DFT results

MgCdSnGeO6 (R3) by DFT-PBEsol => hole mass (harmonic mean over directions) 1.944 m_e, shear modulus (Hill average) 87.08 GPa, Young's modulus (Hill average) 224.7 GPa, elastic constant C11 320.0 GPa, elastic constant C12 135.5 GPa, elastic constant C13 110.9 GPa
Hf4ZrSe10 (C2/m), sheet, 2 layers by r2SCAN+D3(BJ) => hole mass (harmonic mean over directions) 0.200 m_e
LiBiHf2O6 (R3) by DFT-PBEsol => hole mass (harmonic mean over directions) 2.241 m_e
ordered Cd0.5Zn0.25Hg0.25Te (Cm) by WC => hole mass (harmonic mean over directions) 0.078 m_e